Simulation summary

Task: estimate the HSE06 result for tetragonal Zr$_{3}$O$_{4}$TeS [P4mm].
Answer: calculated band gap 1.03 eV